Computed values

According to r²SCAN, RuSi (Pm-3m) (in compression along [100], other stresses relaxed) has a Ru–Ru distance for the most elongated neighbor pair under 10% compressive strain of 2.987 Å.
At the TASK level, an As vacancy near the interface of Al2O3 on As-terminated GaAs(001) (0.7 Å deep in GaAs, measured from interface 1 (upper As-terminated (001) face of GaAs against Al2O3), 2 Al + 2 Ga neighbours) (remark: one site in one model; one charge is only metastable; the defect moves or rebonds away from this site; includes a wider rearrangement of the stack; the same calculation in HSE06 missed its lab check) shows a thermodynamic charge transition level ε(+1/0) referenced to the GaAs valence band maximum of -0.57 eV.
At the harmonic transition-state theory on RPBE//rev-vdW-DF2 level, the reaction Ru(C2H5)Cp(CO)2* → Ru(C2H5)(CO)2* + (Cp)* on Ru(0001) precovered with 7.5 NH per nm² (cell cross-section 1.59 nm^2) (remark: the layer has a lower arrangement that the search missed; may be too fast, as any rise to the separated fragments isn't counted; the reactant is unbound in this method, so this means little) shows a log₁₀ of the forward rate constant kf (s⁻¹) at 200 °C of 2.3, a log₁₀ of the forward rate constant kf (s⁻¹) at 300 °C of 4.6 and a log₁₀ of the forward rate constant kf (s⁻¹) at 400 °C of 6.2.
According to r²SCAN + T-matrix and Boltzmann transport, Zn-site Ca in indium gallium zinc oxide (ZnInGaO4) (R3m, #160) (ordered cell, neutral defect density 1e20 cm⁻³) (remark: this method missed its lab check; the real, disordered material conducts heat much less well) has a mean phonon-defect scattering rate τ⁻¹ at 1.5 THz from the mass perturbation VM alone of 0.079 ns⁻¹ and a mean phonon-defect scattering rate τ⁻¹ at 4 THz from the mass perturbation VM alone of 11 ns⁻¹.
According to HSE06 on r²SCAN geometries, an O atom (bonded to 2 Ga and 1 Zn; 3.34 Å from the defect) at interstitial H (charge -1; as a hydroxyl; nearest metals Ga at 2.4 Å, Ga at 2.6 Å, Zn at 2.6 Å, Ga at 2.7 Å and Zn at 2.9 Å) in amorphous Ga-Zn oxide (Ga:Zn = 5:1) (remark: such values missed their lab check; a learned potential made the glass; metals trap two of the electrons; includes a lasting rearrangement of the glass) has a C_Q(¹⁷O) of 5.75 MHz.
At the r²SCAN+rVV10 level, La/Na-substituted CaTiO3 in the perovskite structure (1 Ca-site La and 1 Ca-site Na per 8 f.u.) (min-energy config. found, stress = 0, SG Pm) (remark: not checked against measurements) shows a normalized projection of the VBM onto O atoms of 0.95, a Ti contribution to the conduction band minimum of 0.93 and an O contribution to the conduction band minimum of 0.05.
At the B3LYP-D4/C-PCM level, the aqueous cleavage of the Sn-O bond of Sn(OH)-OSnOH (a cluster model of SnO) by H2O2 (keeping its O-O bond) (3 further explicit waters, etchant at 1 mol/L, a path on which the metal first binds the new group) (remark: this method missed its lab check; the metal has fewer neighbors than in many solids, so may react far more easily than its film; the metal may hold too few waters; ωB97M-V's barriers on metals are below measured ones; forms with a further bridge, which can be much lower, were left out) shows a free energy rise between the two structures that determine the ωB97M-V barrier (25 °C) of 41.2 kJ mol⁻¹.
According to HSE, a complex of Hf-site Y and Hf-site Al in monoclinic hafnium oxide (charge -1, spin 1/2, about C1 symmetry, nucleus: Y with 7 O at 2.14 to 2.53 Å, part of the defect, 2.53 Å from the atom with the most spin) (remark: this charge is never the stable one) has a site spin magnetisation (Voronoi-cell integration) of 0.009 electrons, a s-orbital spin population in the atom's PAW sphere of 0.001 electrons, a net p-electron spin within the atom's projector augmented-wave sphere of 0.009 electrons, a d-orbital spin population in the atom's PAW sphere of 0.004 electrons and a f-projected spin magnetization within the atom's PAW sphere of 0.001 electrons.
At the HSE06 on r²SCAN geometries level, an O atom (bonded to 4 In; 2.91 Å from the defect) at interstitial H (charge -1; as a hydroxyl; nearest metals In at 2.5 Å, In at 2.6 Å, In at 2.7 Å, In at 2.8 Å and In at 2.9 Å) in amorphous-phase In2O3 (remark: such values missed their lab check; a learned potential made the glass; it may ionize in a larger cell; metals trap two of the electrons, and in HSE06 such forms are almost never as stable as charge +1; includes a lasting rearrangement of the glass) shows a C_Q(¹⁷O) of 1.84 MHz.
At the HSE level, Be on Ga's site next to Fe on Ga's site in wurtzite GaN (P63mc) (in its lowest form at each charge) (remark: not checked against measurements) shows a change in defect formation energy at -1.5% volumetric strain under hydrostatic deformation, charge state +1, Fermi level at the VBM of -107 meV, an E_form(ε_biax = -2%) − E_form(ε_biax = 0), (001) plane, q = +1, EF = EV of -324 meV and a formation energy at -1% strain under [100] uniaxial stress relative to the unstrained crystal, charge state +1, energetically most favourable orientation, Fermi level at the valence band maximum of -42 meV.
According to HISS, As on Si's site next to interstitial Cl in diamond cubic Si (Fd-3m) (net spin 1 μB at charge +1 and 0 μB at charge 0, in a metastable form at charge +1) (remark: it has rearranged away from the named sites; one charge is never the lowest (negative U); such barriers missed their lab check, and real ones can be far lower) has a non-radiative electron-capture barrier by Marcus theory, starting from charge state +1 of 0.38 eV, a height of the crossing point above the initial-state minimum in the configuration coordinate diagram, hole capture at q = 0 of 0.00 eV and a Marcus hole-capture barrier, q = 0 of 0.00 eV.
At the r²SCAN+rVV10 level, the reaction Sn-O + H2O → Sn-OH + H-O of one molecule with one Sn-O bond in vitreous ZnSnO3 (one typical reaction site, bond length 2.03 Å, first shell of the attacked Sn: 6 O, of the leaving O: 1 Zn and 2 Sn at 106° and 128° to the bond) (remark: this method missed its lab check on reaction energies; a learned potential made the glass; other bonds change too; the search is unsure in glasses with a metal; the molecule falls apart with no barrier; the attacked bond doesn't fully break) shows a ΔrG at 25 °C and gas partial pressures of 1 bar each of 1.15 eV, a ΔrG at 400 °C and gas partial pressures of 1 bar each of 1.82 eV and a ΔrG at 900 °C and gas partial pressures of 1 bar each of 2.69 eV.
According to DD-PBE0 on HSE06 geometries, Co on Zr's site in monoclinic ZrO2 (P21/c) (charge -2, spin 3/2, about C1 symmetry, nucleus: O with 2 Zr at 1.97 to 2.09 Å and 1 Co at 2.06 Å, 2.06 Å from the atom with the most spin) has an isotropic ¹⁷O hyperfine constant A_iso of -12.8 MHz, an axial component of the ¹⁷O hyperfine tensor, (A∥ − A_iso)/2 of -2.38 MHz, a ¹⁷O quadrupole coupling constant of 0.55 MHz and a site spin magnetisation (Voronoi-cell integration) of 0.043 electrons.
According to r²SCAN, a Zn atom (bonded to 4 O; 3.64 Å from the defect) at an O vacancy (charge 0; the missing O was bonded to 1 Ga and 3 Zn; nearest metals Ga at 1.6 Å, Zn at 1.7 Å, Zn at 1.9 Å, Zn at 2.4 Å and Zn at 3.4 Å) in amorphous In-Ga-Zn-O (In:Ga:Zn = 2:1:3) (remark: not checked against measurements; a learned potential made the glass; with the core hole its sign may differ) has a Zn 1s binding energy shift in the initial-state approximation, relative to the Zn mean in the pristine film of 0.29 eV and a change in the atom's initial-state Zn 1s binding energy on introducing the defect of 0.03 eV.
According to optB88-vdW on rev-vdW-DF2 geometries, an ordered monolayer of the carboxylic acid C3H6O2 (R-COOH → RCOO* + ½ H2, R = ethyl) on pristine Al(111) (grafting density 3.63 molecules/nm², 1 per simulation cell) (remark: this kind of calculation missed its lab check; such changes were mostly too negative; noisy by about 0.05 eV; a thicker slab binds a little more weakly) has a work function shift relative to the uncoated surface of -1.58 eV.
At the r²SCAN+rVV10 level, bare Rh(100) following nitrogen adsorption, 13.9 × 10¹⁴ cm⁻² N added (1.15 nm^2 surface supercell) (remark: a rebuilt layer, which a real surface needn't reach; its electronic state is in doubt; r2SCAN+rVV10's magnetism here may be an artefact) shows a mean atoms-in-molecules (AIM) charge on added N attached to 5 Rh and sitting more than 0.6 Å below the highest of them of -0.91 e and a ⟨d(N–Rh)⟩ for added N with 5-fold Rh coordination and at least one bonded Rh more than 0.6 Å above it of 1.997 Å.
At the RPBE//rev-vdW-DF2 level, MoO2Br2_ads → MoOBr2_ads + O_ads on silicon-terminated Mo5Si3(110) (remark: this method puts whole depositions too far uphill) shows a reaction energy with each species adsorbed separately of -1.03 eV.
At the LAK on r²SCAN geometries level, an O atom (neighbours Zn at 1.90 Å (which has 4 O), Zn at 1.96 Å (3 O), Zn at 2.01 Å (4 O); 1.62 Å from the defect) at an O vacancy holding one H (charge 0; as H on metal; the missing O was bonded to 2 Ga and 1 Zn; nearest metals Ga at 1.9 Å, Ga at 2.1 Å, Zn at 2.5 Å, Zn at 2.8 Å and Zn at 2.8 Å) in amorphous ternary oxide containing gallium and zinc in a mole ratio of 1 to 5 (remark: not checked against measurements; a learned potential made the glass; it may ionize in a larger cell; this form is never the stable one in HSE06) shows a ¹⁷O Fermi contact term of -44.6 MHz, a principal value of A(¹⁷O) with the smallest magnitude of -30.7 MHz, an intermediate-magnitude principal value of the ¹⁷O hyperfine tensor of -31.4 MHz and a largest-magnitude principal value of the ¹⁷O hyperfine tensor of -71.7 MHz.
At the transition-state theory on r²SCAN+rVV10 level, the etch step (*NH)(*O)SiF2 + HF(g) → (*NH)SiF3 + *OH (HF breaking the Si-O back bond; once the site has reacted with 1 HF) on amorphous Si2N2O with 1.7 NH2, 3.4 OH and 3.4 NH per nm² (at the Si that starts bonded to F at 1.58, F at 1.60, O at 1.62 and N at 1.68 Å, whose 1.62 Å bond breaks, 1.18 nm² cell) (remark: this method missed its lab check on barriers; a higher saddle may lie on the way; its edge-sharing tetrahedra may be unusually reactive; one patch of a glass that a learned potential made; one site of one small amorphous model; the surface is metastable, as it has a lower form) shows a common logarithm of the rate in s⁻¹ per empty site for crossing the barrier from the gas at 1 Torr and 250 °C of -6.6, a common logarithm of the rate in s⁻¹ per empty site for crossing the barrier from the gas at 1 Torr and 600 °C of -3.2, a log10(k/s⁻¹) for barrier crossing from the adsorbed state at 25 °C of -19.6, a log10(k/s⁻¹) for barrier crossing from the adsorbed state at 250 °C of -5.9 and a log10(k/s⁻¹) for barrier crossing from the adsorbed state at 600 °C of 1.4.
According to ωB97M-V//ωB97X-D3(BJ), the gas-phase protolysis Pt(CH3)3Cp + HCOOH → Pt(HCOO)(CH3)3 + CpH has a κ_Eckart (highest TS, 100 °C) of 4.5, a κ_Eckart (highest TS, 200 °C) of 2.5, a κ_Eckart (highest TS, 300 °C) of 1.9 and a κ_Eckart (highest TS, 400 °C) of 1.6.
According to rev-vdW-DF2, CH2 adsorbed on Mo(110) precovered with 6.2 I per nm² (1.12 nm² cell) (remark: this method missed its lab check on clean surfaces) has a ΔEf [CH4(g)/H2(g) reference] of 0.59 eV and a shift in adsorption energy vs. the clean surface (positive if weaker) of 0.34 eV.
According to r²SCAN, B-site vanadium in cubic boron arsenide (F-43m, #216) (remark: this charge state isn't settled) has a minimum V–B interatomic distance in charge state +1 of 2.13 Å and a Δr(V) from the lattice site, q = +1 of 1.98 Å.
According to r²SCAN on r²SCAN+rVV10 geometries, a Ru atom (bonded to 4 O, and to N of the surface) of intact adsorbed RuO4 on structurally distorted (100)-oriented cubic TaN with a bare surface (coverage = 0.65/nm2) (remark: the thin slab distorts; the surface is metastable, as it has a lower form; partly dissociated, with a bond stretched by over 18%; may be in another magnetic state; a bond of the surface opens) has a Bader charge on Ru in the ground state of 0.75 e, a Bader atomic charge q(Ru) in the core-hole final state, hole charge counted of 0.53 e and a gain in QTAIM electron population of the adsorbate due to the core hole (exaggerates the charge transfer) of 1.01.
According to rev-vdW-DF2, Al-terminated D023-ZrAl3(110) covered by a CH3 adlayer (cell cross-section 1.47 nm^2) (remark: not checked against measurements; the surface itself rearranges) has an average adsorption energy per adsorbate at a coverage of 6.8 nm⁻² (negative if bound) of -2.05 eV and an average adsorption energy per adsorbate at a coverage of 10.2 nm⁻² (negative if bound) of -1.87 eV.